Simulation summary

Formula	Symmetry	Case	Theory	Volume per atom [Å³/atom]
ZrCoBi	F-43m	-	optB88-vdW	20
HfZr2TiO8	Pm	under 1.5 GPa pressure	GGA-PBEsol	20
Nb11Ru	Immm	-	HSE06 hybrid DFT	17
ZnGa2S4	P-42m	-	r2SCAN meta-GGA	21
Mg4Au4AlGa3	P-43m	-	PET-OMAD-S (machine-learned potential)	20
Zr4AgZn	P4/mmm	-	MACE-MPA-0 (machine-learned potential)	21
Mg2Pb3S5	R-3m	uniaxial [1-100] strain of -2%	r2SCAN meta-GGA	23
NaAlH2	Cmcm	-	GGA-PBEsol	15